Computed values

transition state in the aqueous oxidation of the Ge-H bond of Ge(GeH3)3-H (a cluster model of germanium) by ClO⁻, 3 further explicit waters, etchant at 1 mol/L, one-step oxidation; at this point: Ge-O forms, H-O forms, Ge-H breaks and O-Cl breaks / ωB97M-V/SMD//B3LYP-D4 / bond order (Wiberg) of the Ge–H linkage to the departing fragment 0.67 / intrinsic atomic orbital partial charge on the central germanium atom 0.04 e / IAO charge q(H) of the leaving atom 0.05 e / Wiberg bond order (WBO) of the forming germanium–oxygen bond 0.11